Calculated properties

Calculations on CrO<sub>3</sub> [C2/c] with r2SCAN+rVV10 yield a bulk over shear modulus of 2.25, a longitudinal sound speed of 3.33 km/s, a transverse sound speed of 1.76 km/s, a mean sound speed of 1.96 km/s, a Debye temperature of 241 K and a minimum lattice thermal conductivity of 0.65 W/(m K).